Computed values

Calculations on the (001) surface of Pd6Au2Ag (space group C2/m) (7.9 Å film) with SevenNet-l3i5 (machine-learned potential) yield a surface energy per unit area of 1.59 J m-2.
With DFT-r2SCAN, we obtain for the (001) face of Cs2Hg3Ge2S8 (space group #2) (8.5 Å slab) a surface energy per unit area of 0.31 J m-2.